Li₂CaHfF₈ [I4̄, #82] / Boltzmann equation in r²SCAN / Wigner coherence term as a fraction of the total lattice thermal conductivity at 300 K (r2SCAN, Boltzmann transport) 12 % / average κ_L (r2SCAN, 300 K) 3.9 W m-1 K-1 / r2SCAN Boltzmann-transport lattice thermal conductivity anisotropy (highest/lowest direction) at 300 K 1.09 / minimum principal component of κ_ph(300 K) from the BTE at the r²SCAN level 3.82 W m-1 K-1 / mean phonon Γ/ω at 300 K (r2SCAN BTE) 2.7 %
BiGaO3 [Pcca] / DFT-r2SCAN / Wigner coherence term as a fraction of the total lattice thermal conductivity at 300 K (r2SCAN, Boltzmann transport) 16 % / r2SCAN Boltzmann-transport lattice thermal conductivity anisotropy (highest/lowest direction) at 300 K 2.24 / minimum principal component of κ_ph(300 K) from the BTE at the r²SCAN level 1.76 W m-1 K-1 / mean phonon Γ/ω at 300 K (r2SCAN BTE) 2.8 % / phonon thermal conductivity κ_ph in the direction where it is highest, from the Boltzmann equation with r2SCAN at 300 K 3.96 W m-1 K-1 / phonon mean free path at which the normalized cumulative κ_L reaches 0.5 (BTE with r2SCAN, T = 300 K) 11.0 nm
CuPt₂S₄ [P2/m, #10] / DFT-r2SCAN / Wigner coherence term as a fraction of the total lattice thermal conductivity at 300 K (r2SCAN, Boltzmann transport) 1 % / isotropic average of the lattice thermal conductivity tensor at 300 K without isotopic disorder (phonon Boltzmann equation, r2SCAN meta-GGA) 10.36 W m-1 K-1 / four-phonon contribution to the total scattering rate of heat-carrying phonons at 300 K (BTE, r2SCAN) 11 %
delafossite LaCuO₂, temperature: 300 / DFT-r2SCAN / Wigner coherence term as a fraction of the total lattice thermal conductivity at 300 K (r2SCAN, Boltzmann transport) 1 % / four-phonon contribution to the total scattering rate of heat-carrying phonons at 300 K (BTE, r2SCAN) 18 %
spinel CdGa₂O₄ [Fd3̄m, #227] / Boltzmann equation in r²SCAN / Wigner coherence term as a fraction of the total lattice thermal conductivity at 300 K (r2SCAN, Boltzmann transport) 6 % / average κ_L (r2SCAN, 300 K) 11.12 W m-1 K-1 / r2SCAN Boltzmann-transport lattice thermal conductivity anisotropy (highest/lowest direction) at 300 K 1.00 / minimum principal component of κ_ph(300 K) from the BTE at the r²SCAN level 11.12 W m-1 K-1 / mean phonon Γ/ω at 300 K (r2SCAN BTE) 2.1 %
PdP₂O₆ [Pmna, #53] / DFT-r2SCAN / Wigner coherence term as a fraction of the total lattice thermal conductivity at 300 K (r2SCAN, Boltzmann transport) 2 % / phonon thermal conductivity κ_ph in the direction where it is highest, from the Boltzmann equation with r2SCAN at 300 K 21.63 W m-1 K-1 / isotropic average of the lattice thermal conductivity tensor at 300 K without isotopic disorder (phonon Boltzmann equation, r2SCAN meta-GGA) 15.24 W m-1 K-1 / four-phonon contribution to the total scattering rate of heat-carrying phonons at 300 K (BTE, r2SCAN) 15 %
LiLuMgN2 [P3m1] / Boltzmann equation in r²SCAN / Wigner coherence term as a fraction of the total lattice thermal conductivity at 300 K (r2SCAN, Boltzmann transport) 4 % / average κ_L (r2SCAN, 300 K) 8.7 W m-1 K-1 / r2SCAN Boltzmann-transport lattice thermal conductivity anisotropy (highest/lowest direction) at 300 K 2.86 / minimum principal component of κ_ph(300 K) from the BTE at the r²SCAN level 3.87 W m-1 K-1 / mean phonon Γ/ω at 300 K (r2SCAN BTE) 1.5 %
half-Heusler LuNiSb [F-43m] / DFT-r2SCAN / Wigner coherence term as a fraction of the total lattice thermal conductivity at 300 K (r2SCAN, Boltzmann transport) 1 % / r2SCAN Boltzmann-transport lattice thermal conductivity anisotropy (highest/lowest direction) at 300 K 1.00 / minimum principal component of κ_ph(300 K) from the BTE at the r²SCAN level 11.28 W m-1 K-1 / mean phonon Γ/ω at 300 K (r2SCAN BTE) 0.8 % / phonon thermal conductivity κ_ph in the direction where it is highest, from the Boltzmann equation with r2SCAN at 300 K 11.28 W m-1 K-1 / phonon mean free path at which the normalized cumulative κ_L reaches 0.5 (BTE with r2SCAN, T = 300 K) 52.2 nm
Ce₃Nd₂O₉ [I4̄m2, #119] / Boltzmann equation in r²SCAN / Wigner coherence term as a fraction of the total lattice thermal conductivity at 300 K (r2SCAN, Boltzmann transport) 9 % / average κ_L (r2SCAN, 300 K) 6.08 W m-1 K-1 / r2SCAN Boltzmann-transport lattice thermal conductivity anisotropy (highest/lowest direction) at 300 K 1.92 / minimum principal component of κ_ph(300 K) from the BTE at the r²SCAN level 3.76 W m-1 K-1 / mode-averaged phonon linewidth normalized by frequency at 300 K with the r2SCAN meta-GGA 2.6 %
Ruddlesden-Popper Ba2ZrO4 [I4/mmm] / Boltzmann equation in r²SCAN / Wigner coherence term as a fraction of the total lattice thermal conductivity at 300 K (r2SCAN, Boltzmann transport) 8 % / average κ_L (r2SCAN, 300 K) 3.62 W m-1 K-1 / r2SCAN Boltzmann-transport lattice thermal conductivity anisotropy (highest/lowest direction) at 300 K 1.32 / minimum principal component of κ_ph(300 K) from the BTE at the r²SCAN level 2.99 W m-1 K-1 / mean phonon Γ/ω at 300 K (r2SCAN BTE) 4.5 %
Na₆ZrO₅ [I4mm, #107] / Boltzmann equation in r²SCAN / Wigner coherence term as a fraction of the total lattice thermal conductivity at 300 K (r2SCAN, Boltzmann transport) 14 % / average κ_L (r2SCAN, 300 K) 3.7 W m-1 K-1 / r2SCAN Boltzmann-transport lattice thermal conductivity anisotropy (highest/lowest direction) at 300 K 1.00 / minimum principal component of κ_ph(300 K) from the BTE at the r²SCAN level 3.70 W m-1 K-1 / mean phonon Γ/ω at 300 K (r2SCAN BTE) 3.7 %
Ta₂O₅ [I4₁/amd, #141], temperature: 300 / DFT-r2SCAN / Wigner coherence term as a fraction of the total lattice thermal conductivity at 300 K (r2SCAN, Boltzmann transport) 12 % / four-phonon contribution to the total scattering rate of heat-carrying phonons at 300 K (BTE, r2SCAN) 13 %
rhombohedral NdAl₃(BO₃)₄ / Boltzmann equation in r²SCAN / Wigner coherence term as a fraction of the total lattice thermal conductivity at 300 K (r2SCAN, Boltzmann transport) 6 % / average κ_L (r2SCAN, 300 K) 10.0 W m-1 K-1 / r2SCAN Boltzmann-transport lattice thermal conductivity anisotropy (highest/lowest direction) at 300 K 1.08 / minimum principal component of κ_ph(300 K) from the BTE at the r²SCAN level 9.48 W m-1 K-1 / mean phonon Γ/ω at 300 K (r2SCAN BTE) 1.0 %
ordered Hf₀.₅Ti₀.₅O₂ [C2/c, #15] / Boltzmann equation in r²SCAN / Wigner coherence term as a fraction of the total lattice thermal conductivity at 300 K (r2SCAN, Boltzmann transport) 8 % / average κ_L (r2SCAN, 300 K) 6.59 W m-1 K-1 / r2SCAN Boltzmann-transport lattice thermal conductivity anisotropy (highest/lowest direction) at 300 K 1.42 / minimum principal component of κ_ph(300 K) from the BTE at the r²SCAN level 5.50 W m-1 K-1 / mode-averaged phonon linewidth normalized by frequency at 300 K with the r2SCAN meta-GGA 2.4 %
La2Be2GeO7 [P-421m] / Boltzmann equation in r²SCAN / Wigner coherence term as a fraction of the total lattice thermal conductivity at 300 K (r2SCAN, Boltzmann transport) 6 % / direction-averaged lattice contribution to the thermal conductivity at 300 K from Boltzmann transport theory at the r2SCAN level 6.86 W m-1 K-1 / r2SCAN Boltzmann-transport lattice thermal conductivity anisotropy (highest/lowest direction) at 300 K 1.07 / minimum principal component of κ_ph(300 K) from the BTE at the r²SCAN level 6.70 W m-1 K-1 / mean phonon Γ/ω at 300 K (r2SCAN BTE) 2.0 % / lattice thermal conductivity κ_L at 300 K with 20 nm grains (r2SCAN) 2.2 W m-1 K-1
hexagonal HoInO₃ / Boltzmann equation in r²SCAN / Wigner coherence term as a fraction of the total lattice thermal conductivity at 300 K (r2SCAN, Boltzmann transport) 5 % / direction-averaged lattice contribution to the thermal conductivity at 300 K from Boltzmann transport theory at the r2SCAN level 11.14 W m-1 K-1 / r2SCAN anisotropy ratio (max/min) of the lattice thermal conductivity κ_L at 300 K 1.1 / κ_lat along the lowest-conductivity axis (T = 300 K, r²SCAN) 10.66 W m-1 K-1 / mode-averaged phonon linewidth normalized by frequency at 300 K with the r2SCAN meta-GGA 1.8 %
Sr₂CaTeO₆ [P2₁/c, #14] / DFT-r2SCAN / Wigner coherence term as a fraction of the total lattice thermal conductivity at 300 K (r2SCAN, Boltzmann transport) 11 % / r2SCAN anisotropy ratio (max/min) of the lattice thermal conductivity κ_L at 300 K 1.2 / κ_lat along the lowest-conductivity axis (T = 300 K, r²SCAN) 2.54 W m-1 K-1 / mode-averaged phonon linewidth normalized by frequency at 300 K with the r2SCAN meta-GGA 2.5 % / phonon thermal conductivity κ_ph in the direction where it is highest, from the Boltzmann equation with r2SCAN at 300 K 2.99 W m-1 K-1 / phonon mean free path at which the normalized cumulative κ_L reaches 0.5 (BTE with r2SCAN, T = 300 K) 28.9 nm
Li2B2S5 [Cmcm] / DFT-r2SCAN / Wigner coherence term as a fraction of the total lattice thermal conductivity at 300 K (r2SCAN, Boltzmann transport) 9 % / r2SCAN anisotropy ratio (max/min) of the lattice thermal conductivity κ_L at 300 K 1.4 / κ_lat along the lowest-conductivity axis (T = 300 K, r²SCAN) 1.75 W m-1 K-1 / mode-averaged phonon linewidth normalized by frequency at 300 K with the r2SCAN meta-GGA 3.0 % / phonon thermal conductivity κ_ph in the direction where it is highest, from the Boltzmann equation with r2SCAN at 300 K 2.54 W m-1 K-1 / phonon mean free path at which the normalized cumulative κ_L reaches 0.5 (BTE with r2SCAN, T = 300 K) 19.7 nm
Sr₃Co(CN)₃ [P6₃/m, #176] / DFT-r2SCAN / Wigner coherence term as a fraction of the total lattice thermal conductivity at 300 K (r2SCAN, Boltzmann transport) 12 % / r2SCAN anisotropy ratio (max/min) of the lattice thermal conductivity κ_L at 300 K 1.9 / κ_lat along the lowest-conductivity axis (T = 300 K, r²SCAN) 1.73 W m-1 K-1 / phonon thermal conductivity κ_ph in the direction where it is highest, from the Boltzmann equation with r2SCAN at 300 K 3.29 W m-1 K-1 / isotropic average of the lattice thermal conductivity tensor at 300 K without isotopic disorder (phonon Boltzmann equation, r2SCAN meta-GGA) 2.26 W m-1 K-1 / four-phonon contribution to the total scattering rate of heat-carrying phonons at 300 K (BTE, r2SCAN) 29 %
Mg₃Nb₆O₁₁ [P3̄m1, #164] / DFT-r2SCAN / Wigner coherence term as a fraction of the total lattice thermal conductivity at 300 K (r2SCAN, Boltzmann transport) 2 % / r2SCAN anisotropy ratio (max/min) of the lattice thermal conductivity κ_L at 300 K 1.2 / κ_lat along the lowest-conductivity axis (T = 300 K, r²SCAN) 15.82 W m-1 K-1 / mode-averaged phonon linewidth normalized by frequency at 300 K with the r2SCAN meta-GGA 0.7 % / phonon thermal conductivity κ_ph in the direction where it is highest, from the Boltzmann equation with r2SCAN at 300 K 19.36 W m-1 K-1 / phonon mean free path at which the normalized cumulative κ_L reaches 0.5 (BTE with r2SCAN, T = 300 K) 114.1 nm
Ba₂LaGaO₅ [Ama2, #40] / Boltzmann equation in r²SCAN / Wigner coherence term as a fraction of the total lattice thermal conductivity at 300 K (r2SCAN, Boltzmann transport) 42 % / average κ_L (r2SCAN, 300 K) 1.31 W m-1 K-1 / r2SCAN Boltzmann-transport lattice thermal conductivity anisotropy (highest/lowest direction) at 300 K 1.08 / minimum principal component of κ_ph(300 K) from the BTE at the r²SCAN level 1.27 W m-1 K-1 / mean phonon Γ/ω at 300 K (r2SCAN BTE) 4.9 %
YPtSb [F-43m] / DFT-r2SCAN / Wigner coherence term as a fraction of the total lattice thermal conductivity at 300 K (r2SCAN, Boltzmann transport) 1 % / r2SCAN Boltzmann-transport lattice thermal conductivity anisotropy (highest/lowest direction) at 300 K 1.00 / minimum principal component of κ_ph(300 K) from the BTE at the r²SCAN level 4.18 W m-1 K-1 / mean phonon Γ/ω at 300 K (r2SCAN BTE) 1.3 % / phonon thermal conductivity κ_ph in the direction where it is highest, from the Boltzmann equation with r2SCAN at 300 K 4.18 W m-1 K-1 / phonon mean free path at which the normalized cumulative κ_L reaches 0.5 (BTE with r2SCAN, T = 300 K) 32.6 nm
Sr2MgUO6 [P21/c] / Boltzmann equation in r²SCAN / Wigner coherence term as a fraction of the total lattice thermal conductivity at 300 K (r2SCAN, Boltzmann transport) 13 % / direction-averaged lattice contribution to the thermal conductivity at 300 K from Boltzmann transport theory at the r2SCAN level 3.39 W m-1 K-1
NaIn3O2F6 [P-3m1] / Boltzmann equation in r²SCAN / Wigner coherence term as a fraction of the total lattice thermal conductivity at 300 K (r2SCAN, Boltzmann transport) 6 % / average κ_L (r2SCAN, 300 K) 4.75 W m-1 K-1 / r2SCAN Boltzmann-transport lattice thermal conductivity anisotropy (highest/lowest direction) at 300 K 5.38 / minimum principal component of κ_ph(300 K) from the BTE at the r²SCAN level 1.21 W m-1 K-1 / mode-averaged phonon linewidth normalized by frequency at 300 K with the r2SCAN meta-GGA 2.9 %